Calculated properties

## clean gold (111) surface, ordered monolayer of the thiol C6HF5S (R-SH → RS* + ½ H2, R = pentafluorophenyl), 2.75 molecules per nm², 1 per cell
rev-vdW-DF2 results
remark: without the metal adatoms that real thiolates bind; without the herringbone reconstruction
average number of bonds anchoring the adsorbate to the surface: 2 per molecule
average S–Au bond length (molecule–surface): 2.51 Å

## clean tungsten (110) surface, ordered monolayer of the sulfonic acid C6H6O3S (R-SO3H → RSO3* + ½ H2, R = phenyl), 4.04 molecules per nm², 2 per cell
rev-vdW-DF2 results
average number of bonds anchoring the adsorbate to the surface: 3 per molecule
average O–W bond length (molecule–surface): 2.25 Å